{"formula": "Al2Zn2Mg (100) surface", "sg": "I4/mmm, No. 139", "case": "7.7 Å film", "xc": "TM", "remark": "doubtful", "WF [eV]": 4.1}
{"formula": "Cu4AgCa2As3", "sg": "C222, No. 21", "xc": "DFT-PBEsol", "electronic DOS in a window of about ±0.4 eV centered on the Fermi energy [states/eV per atom]": 0.304}
{"formula": "Cu5Ag", "sg": "P4/mmm, No. 123", "xc": "DFT-HSE06", "electronic DOS in a window of about ±0.2 eV centered on the Fermi energy [states/eV per atom]": 0.224}
{"formula": "MoV (110) surface", "sg": "Pm-3m, No. 221", "case": "6.4 Å film", "xc": "r²SCAN+rVV10", "WF [eV]": 4.8}
{"formula": "Mg3Rh2Zn4", "sg": "C2/m", "case": "(001) surface, 7.7 Å film", "xc": "DFT-r2SCAN", "electronic DOS in a window of about ±0.2 eV centered on the Fermi energy [states/eV per atom]": 0.392}
{"formula": "Cu6Ag", "sg": "Immm, No. 71", "xc": "PET-OMat-S (machine-learned potential)", "formation energy [eV per atom]": 0.0}
{"formula": "In4BaGe2 (001) surface", "sg": "P42/mnm, No. 136", "case": "4.5 Å film", "xc": "DFT-PBEsol", "remark": "doubtful", "electronic DOS in a window of about ±0.2 eV centered on the Fermi energy [states/eV per atom]": 0.297}
{"formula": "D019 WIr3", "sg": "P63/mmc", "case": "As substituting for W, 1 in 6", "xc": "DFT-r2SCAN", "energy of substitution [eV]": 2.4}
{"formula": "Nb6Mg3O11", "sg": "P-3m1, No. 164", "case": "calcium-for-magnesium substitution (Ca_Mg) (4-fold site), 1 in 6", "xc": "DD-r²SCANH", "calculated largest gap near E_F [eV]": 1.489, "calculated gap between the highest occupied and lowest unoccupied levels [eV]": 1.489}
{"formula": "AlCa2Sr (110) surface", "sg": "P4/mmm, No. 123", "case": "8.0 Å film", "xc": "DFT-r2SCAN", "electronic DOS in a window of about ±0.2 eV centered on the Fermi energy [states/eV per atom]": 0.939}
{"formula": "NiWP2", "sg": "P63/mmc", "xc": "PBEsol+DMFT", "calculated bandgap energy [eV]": 0.0}
{"formula": "W3MoSe4Te4", "sg": "P-6m2", "case": "neutral Se vacancy (next to 3 Mo), 48-atom cell", "xc": "r²SCAN+rVV10", "calculated gap between the highest occupied and lowest unoccupied levels [eV]": 0.000}
{"formula": "Cu5Mg", "sg": "C2/m, No. 12", "xc": "WC", "electronic DOS in a window of about ±0.2 eV centered on the Fermi energy [states/eV per atom]": 0.308}
{"formula": "CuAg2La4Mg", "sg": "C2/m, No. 12", "xc": "DFT-r2SCAN", "volume [Å³/atom]": 28}
{"formula": "Al3Au2NiZrSc2", "case": "thin (010)-oriented layer, about 12 Å thick ({10-10} on the underlying hexagonal axes), with Cu for the outermost Au", "xc": "HSE12s", "electronic DOS in a window of about ±0.2 eV centered on the Fermi energy [states/eV per atom]": 0.497}
{"formula": "Y2C electride", "sg": "R-3m", "case": "(11-20) surface, 7.1 Å film", "xc": "DFT-HSE06", "calculated bandgap energy [eV]": 0.0, "measured": "bulk Y2C (R-3m): band gap 0 eV (metallic, no gap)"}
{"formula": "AgPd4", "sg": "R-3m, No. 166", "xc": "DFT-r2SCAN", "electronic DOS in a window of about ±0.2 eV centered on the Fermi energy [states/eV per atom]": 1.532}
{"formula": "BaCaAs2", "sg": "P-62m", "xc": "DFT-r2SCAN", "volume [Å³/atom]": 31}
{"formula": "CuPt4 (110) surface", "sg": "I4/m, No. 87", "case": "12.9 Å film", "xc": "MS-B86bl", "remark": "doubtful: it includes the strain energy of another functional's geometry", "surface energy σ [J m⁻²]": 2.3}
{"formula": "CuAsSe2", "sg": "Pnma", "xc": "r²SCAN+D3(BJ)", "hole eff. mass (directional harmonic avg.) [mₑ]": 0.313}
{"formula": "ZnRu5Nb4 (110) surface", "sg": "P4/mmm, No. 123", "case": "8.9 Å film", "xc": "DFT-HSE06", "WF [eV]": 4.6}
{"formula": "V3Pd2", "sg": "I4/mmm", "case": "neutral Pd vacancy, 25-atom cell, V-rich", "xc": "AM05", "remark": "doubtful: it includes the strain energy of another functional's geometry", "ΔE_f [eV]": 1.8}
{"formula": "Pd6Pt2Nb (001) surface", "sg": "C2/m, No. 12", "case": "17.7 Å film", "xc": "DFT-HSE06", "calculated bandgap energy [eV]": 0.0}
{"formula": "GaPtSr", "sg": "P-6m2, No. 187", "xc": "PET-OMAD-S (machine-learned potential)", "elastic stiffness coefficient c44 [GPa]": 22.09, "ν_VRH": 0.360, "longitudinal acoustic velocity (polycrystalline average) [km/s]": 3.330, "transverse acoustic velocity v_T in polycrystalline form [km/s]": 1.558, "elastic Debye temperature θ_D [K]": 182.0}
{"formula": "wolframite-type GaTaO4", "sg": "P2/c", "case": "Se substituting for Ga, 1 in 4", "xc": "DFT-PBEsol", "remark": "doubtful: differences from other cells or methods may come from unequal k-meshes, smearings or other settings", "largest local spin magnetic moment μ_spin [Bohr magnetons]": 0.251}
{"formula": "SnNiPtSc", "sg": "F-43m, No. 216", "case": "manganese-for-scandium substitution (Mn_Sc), 1 in 8", "xc": "DFT-PBEsol", "electronic DOS in a window of about ±0.4 eV centered on the Fermi energy [states/eV per atom]": 0.584, "spin polarisation near the Fermi level [%]": 2.06, "cell spin magnetic moment [Bohr magnetons]": 3.681, "largest local spin magnetic moment μ_spin [Bohr magnetons]": 3.182}
{"formula": "NbZrCGe (11-20) surface", "sg": "P-3m1, No. 164", "case": "8.1 Å film", "xc": "DFT-r2SCAN", "electronic DOS in a window of about ±0.2 eV centered on the Fermi energy [states/eV per atom]": 0.497}
{"formula": "SnHfSe2Te2", "sg": "P-3m1, No. 164", "xc": "revTPSS", "electronic DOS in a window of about ±0.4 eV centered on the Fermi energy [states/eV per atom]": 0.183}
{"formula": "Cd2SPo (110) surface", "sg": "I-42d, No. 122", "case": "8.9 Å film", "xc": "revTPSS", "IP [eV]": 5.3}
{"formula": "zinc-blende InP", "sg": "F-43m", "case": "Mo substituting for In, 1 in 16", "xc": "DFT-PBEsol", "calculated gap between the highest occupied and lowest unoccupied levels [eV]": 0.000}
{"formula": "Zr2ScMg3", "sg": "C2/m, No. 12", "case": "neutral scandium-on-zirconium antisite (Sc_Zr) (next to 5 Mg, 1 Sc and 6 Zr), 36-atom cell, from the pure elements", "xc": "r²SCAN+D3(BJ)", "ΔE_f [eV]": 0.0}
{"formula": "NiMoTi2 (110) surface", "sg": "P4/mmm, No. 123", "case": "8.7 Å film", "xc": "optB88-vdW", "remark": "doubtful: it includes the strain energy of another functional's geometry", "surface energy σ [J m⁻²]": 2.4}